At the rev-vdW-DF2 level, NiCl2 on Ni-terminated δ-Ni2Si(100) (b < a < c setting) with 7.6 CH3 nm⁻² preadsorbed (cell cross-section 1.05 nm^2) (remark: the search may have missed a lower arrangement of the layer) shows a shortest bond from adsorbate Ni to surface Si of 2.20 Å, a shortest bond from adsorbate Ni to surface Ni of 2.43 Å, a shortest bond from adsorbate Cl to surface Ni of 2.23 Å and a longest Ni-Cl bond length within the adsorbate of 2.25 Å.